Calculated properties

* monoclinic C4H12CuN2O6 (space group C2/c): HSE06 calculated band gap 4.22 eV
* cubic SnAmRa2O6 (space group Fm-3m): HSE06 calculated band gap 2.27 eV
* monoclinic VPO5H (space group C2/c): HSE06 calculated band gap 2.81 eV
* monoclinic C3H5ClCu2N4S (space group C2/c): HSE06 calculated band gap 3.73 eV
* hexagonal InNb3B2 (space group P6_3/mmc): r²SCAN calculated band gap 0.00 eV
* orthorhombic Rb2NpO6 (space group Immm): HSE06 calculated band gap 2.59 eV
* tetragonal In8CuLa2 (space group P4/mmm): r²SCAN calculated band gap 0.00 eV
* triclinic GaSe2 (space group P1): HSE06 calculated band gap 1.60 eV
* triclinic Cs4Th2P6S18 (space group P-1): HSE06 calculated band gap 3.51 eV
* titanite-type NaTiO5P: HSE06 calculated band gap 4.92 eV
* monoclinic CrPt2Se6 (space group C2/m): HSE06 calculated band gap 0.00 eV
* Gd2AsCl2 (space group P-3m1): HSE06 calculated band gap 0.00 eV
* tetragonal CuKRb2F6 (space group I4/m): HSE06 calculated band gap 4.38 eV
* cubic ZnCo2V (space group Fm-3m): r²SCAN calculated band gap 0.00 eV
* cubic MnK4Cl6 (space group Im-3m): r2SCAN+U+rVV10 calculated band gap 4.12 eV
* Sc4Bi3Sb (space group P2/c): r2SCAN+rVV10 calculated band gap 0.00 eV
* monoclinic Sc2Te3 (space group C2/m): GW (G₀W₀@HSE06) calculated band gap 1.03 eV
* orthorhombic CuPO3 (space group Pbcm): r2SCAN+rVV10 calculated band gap 2.00 eV
* tetragonal ThSrP2S8 (space group P4_2/mbc): HSE06 calculated band gap 3.37 eV
* triclinic Cr2RbF12 (space group P1): r2SCAN+U+rVV10 calculated band gap 0.00 eV
* KScGeS4 (space group P21/m): HSE06 calculated band gap 2.68 eV
* Ca5AgAu2 (space group I4/mcm): r²SCAN calculated band gap 0.00 eV
* orthorhombic AuCu2La (space group Cmcm): r²SCAN calculated band gap 0.00 eV
* monoclinic UBiBa2S6 (space group C2/m): HSE06 calculated band gap 2.16 eV